First-principles data

formula & space group & theory & E$_{f}$ [eV atom⁻¹] \\
\hline
monoclinic MnO$_{2}$Rb & C2/m, no. 12 & r2SCAN+U+rVV10 & -1.85 \\
tetragonal Br$_{3}$RbTl & P4/mmm, no. 123 & r2SCAN+rVV10 & -1.16 \\
hexagonal FeOs$_{3}$Zr$_{2}$ & P6$_{3}$/mmc, no. 194 & PBE & -0.37 \\
orthorhombic Ca$_{2}$FeMnO$_{5}$ & Pnma, no. 62 & r2SCAN+U & -2.55 \\
Er2AlSi2 & Immm & PBE & -0.71 \\
orthorhombic ClNO$_{3}$ & Cmc2$_{1}$, no. 36 & rev-vdW-DF2 & -0.20 \\
MnCo2 & I4/mmm & PBE & 0.03 \\
monoclinic CsLiO$_{4}$S & - & r2SCAN0 & -2.10 \\
monoclinic AlCa$_{2}$CoO$_{5}$ & C2, no. 5 & r2SCAN+U & -2.75 \\
monoclinic AgAs$_{2}$O$_{6}$ & C2/m, no. 12 & r2SCAN & -1.04 \\
tetragonal Mn$_{3}$Rh$_{4}$Sn & I4/mmm, no. 139 & r2SCAN & -0.53 \\
trigonal Cl$_{6}$MnRe & P312, no. 149 & r2SCAN+U & -1.16 \\
rhombohedral Bi$_{7}$Sb & R3m, no. 160 & r2SCAN+D4 & 0.00 \\
monoclinic CuKMn$_{2}$O$_{6}$ & C2/m, no. 12 & r2SCAN+U & -1.66 \\
orthorhombic F$_{3}$LiTi & Fddd, no. 70 & r2SCAN+U & -3.19 \\
orthorhombic GeSiTi & Cmcm, no. 63 & PBE & -0.49 \\